Computed values

Formula, Case, Method, "Core-level Pt 4f7/2 binding energy (from the Fermi level, calibrated to one measured line) [eV]", Core-level Pt 4f7/2 binding-energy shift (relative to the substrate's own line) [eV]
adsorbate-free Pt(111), "surface Pt atom (bonded to 9 Pt, and to O of the adsorbate; 0.1 Å above the adsorbate-free surface's top heavy atom; one of 3 alike) beside adsorbed atomic O, adsorbed at a surface density of 0.94 × 10¹⁴ per cm²", PBEsol ΔSCF on r²SCAN+rVV10 geometries, 71.20, 0.14